First-principles data

Compound & Symmetry & Theory & Remark & Top optical phonon [cm-1] \\
\hline
ScV2N2I & P-6m2, no. 187 & PET-OMat-S (machine-learned potential) & without LO-TO splitting & 493 \\